First-principles data

| Compound | Case | Functional | Remark | Isotropic hyperfine coupling to arsenic-75 [MHz] | Axial hyperfine interaction parameter b for ⁷⁵As (where A∥ = a + 2b) [MHz] |
|---|---|---|---|---|---|
| ZB gallium(III) arsenide | sulfur–vacancy complex (S_{As}–V_{Ga}), charge -1, spin 1/2, about Cs symmetry, nucleus: As with 4 Ga at 2.45 to 2.50 Å, 4.17 Å from the atom with the most spin, mean of 2 alike | r2SCAN on HSE06 geometries | the isotropic part lacks core polarization; in a test radical the isotropic part was over 25% off the all-electron value | 24.8 | 16.3 |
| alpha-gallium(III) nitride | arsenic–manganese complex (As_{N}–Mn_{Ga}), charge 0, spin 2, about C3v symmetry, nucleus: As with 3 Ga at 2.30 Å and 1 Mn at 2.31 Å, part of the defect, 2.31 Å from the atom with the most spin | DFT-HSE06 | the isotropic part lacks core polarization; in a test radical the isotropic part was over 25% off the all-electron value | -58.3 | -21.0 |